Simulation summary

[DFT-HSE06] diamond-cubic Ge (space group Fd-3m), Bi on Ge's site next to P on Ge's site, at the measured lattice, charge 0, C3v symmetry: average P–Ge bond length (3 bonds of the defect P, 64-site supercell, single k-point) = 2.362 Å